Crystal & Symmetry & System & Method & Remark & E_f [eV] \\
\hline
tetragonal Bi₃Pd₁₂Zr & P4/mmm & neutral O interstitial defect, 32-atom cell, from the pure elements & PBEsol & - & -0.83 \\
EuBi2O4Br & P4/mmm & neutral Bi vacancy, 32-atom cell, from the pure elements & r2SCAN & doubtful: it includes the strain energy of another functional's geometry & 6.59 \\
orthorhombic AgPdPtMg & Pmmm & neutral Pd-on-Pt antisite defect, 32-atom cell, from the pure elements & PBEsol & - & 0.02 \\
tetragonal PdY₂Ca & P4/mmm & neutral vacant Pd site, 32-atom cell, from the pure elements & N12 & doubtful: it includes the strain energy of another functional's geometry & 2.34 \\
Sc2PdAg & P4/mmm & neutral Sc-on-Ag antisite, 32-atom cell, from the pure elements & r²SCAN+D3(BJ)-ATM & - & 1.20 \\
monoclinic Al₂In₂N₃P & Pm & neutral vacant N site (site 1 of 3), under -2.4% of biaxial strain in the (001) plane (on the ordered crystal's own axes), 32-atom cell, from the pure elements & MACE-MPA-0 (machine-learned potential) & - & -0.68 \\
monoclinic Zn₆SeTe₅ & Pm & neutral vacant Te site (site 4 of 5), 24-atom cell, from the pure elements & PBEsol & - & 3.30 \\
CeCu2In & Fm-3m & neutral In vacancy, 32-atom cell, from the pure elements & r2SCAN & doubtful: it includes the strain energy of another functional's geometry & 2.14 \\
tetragonal ordered ZrIn₀.₅Al₀.₅ & P4/mmm & neutral vacant Zr site, 32-atom cell, from the pure elements & HSE06 & doubtful: it includes the strain energy of another functional's geometry & 1.95 \\
orthorhombic Nb₃CN₂ & Cmc2₁ & neutral vacant Nb site (next to 1 C and 5 N), 24-atom cell, from the pure elements & PET-OMat-S (machine-learned potential) & - & 2.46 \\
ZrPtSi & P63mc & neutral Pt vacancy, 36-atom cell, from the pure elements & r2SCAN & - & 2.67 \\
Mg5HfAg4 & P4/mmm & neutral Hf vacancy, 40-atom cell, from the pure elements & r2SCAN & - & 1.83 \\
rhombohedral ordered PbS₀.₂₅Se₀.₂₅Te₀.₅ & R-3m & neutral vacant Se site, 32-atom cell, from the pure elements & r2SCAN & - & 2.62 \\
tetragonal SnZr₂ & I4/mcm & neutral vacant Sn site, 24-atom cell, Zr-rich & N12 & doubtful: it includes the strain energy of another functional's geometry & 1.81 \\
rhombohedral ZnBa₃O₄ & R-3c & neutral vacant Ba site, 32-atom cell, from the pure elements & PBEsol & - & 6.69 \\
trigonal GaNbF₆ & P312 & neutral O interstitial defect, 24-atom cell, from the pure elements & LDA & doubtful: it includes the strain energy of another functional's geometry & -2.51 \\
ScZn2BiO6 & R3 & neutral O vacancy (site 2 of 2), 40-atom cell, from the pure elements & HSE06 & doubtful: it includes the strain energy of another functional's geometry & 2.29 \\
tetragonal AlGa₄Pd & I4/mcm & neutral Pd-on-Ga antisite defect, 24-atom cell, from the pure elements & PET-OMAD-S (machine-learned potential) & - & -0.88 \\
monoclinic B₆As₅Sb & Pm & neutral vacant As site (site 4 of 5), 48-atom cell, from the pure elements & HSE06 & doubtful: it includes the strain energy of another functional's geometry & 6.42 \\
triclinic SnHgS & P-1 & neutral S self-interstitial, 36-atom cell, from the pure elements & HSE06 & doubtful: it includes the strain energy of another functional's geometry & 0.43 \\
trigonal Sn₃Ga₃Au₄ & P3m1 & neutral vacant Sn site (site 3 of 3), 40-atom cell, from the pure elements & PET-MAD-S 1.6 (machine-learned potential) & - & 0.92 \\
Pd9Cu2Zn & P4/mmm & neutral H interstitial, 48-atom cell, from the pure elements & SOGGA & doubtful: it includes the strain energy of another functional's geometry & -0.44 \\
Ta3Nb5P8 & P1 & neutral P vacancy (site 5 of 5), 32-atom cell, from the pure elements & PBEsol & - & 4.53 \\
triclinic Cd₃Pb₃S₅Se & P1 & neutral vacant Cd site (site 2 of 3), 24-atom cell, from the pure elements & PBEsol & - & 2.16 \\